DFT results

According to DFT-r2SCAN, In₂O₃ [#12] (under biaxial strain of +2% in the (100) plane, other dimensions fixed) (remark: doubtful) has a harmonic mean of the directional hole effective masses of 2.252 m_0.
According to DFT-PBEsol, rock salt RbBr [#225] (under biaxial strain of +2% in the (001) plane, other dimensions fixed) has a harmonic mean of the directional hole effective masses of 1.414 m_0, an E(ε) − E(0) of 3.228 meV atom⁻¹ and an average in-plane stress (σxx + σyy)/2 (tensile > 0) of 0.644 GPa.